Calculated properties

compound & space group & case & theory & smallest-magnitude principal value of the ¹⁴N hyperfine tensor [MHz] & ¹⁴N principal hyperfine coupling constant (middle by magnitude) [MHz] & largest-magnitude principal value of the ¹⁴N hyperfine tensor [MHz] & core polarisation term of the ¹⁴N isotropic HFCC [MHz] \\
\hline
wurtzite AlN & P63mc & B on Al's site next to interstitial N, charge +2, spin 1/2, about Cs symmetry, nucleus: N with 1 N at 1.41 Å and 3 Al at 1.94 to 2.21 Å, 1.41 Å from the atom with the most spin & HSE06 & -4.99 & -5.78 & 17.0 & -6.17 \\